Calculated properties

r2SCAN+rVV10 predicts that the Cs$_2$SiAs$_2$(110) surface [Ibam, no. 72] (Cs termination above As) (remark: The ionisation energy lies outside the usual range, so it may be wrong) has a surface energy of 0.23 J/m².
r2SCAN predicts that the chalcopyrite zinc germanium arsenide(110) surface [I$\bar{4}$2d, no. 122] (ZnGeAs$_2$ termination above ZnGeAs$_2$) has a surface energy of 0.71 J/m².
r2SCAN gives the (100) surface of NiBi2 [C2/m] (ending in Bi over Bi and Ni) a surface energy of 0.18 J/m².
r2SCAN+rVV10 gives the (01-2) surface of Pd(AsF6)2 [P-1] (ending in half a plane of F over half a plane of F, half a plane of PdAs2, half a plane of F, half a plane of F and 2 F) a surface energy of 0.30 J/m².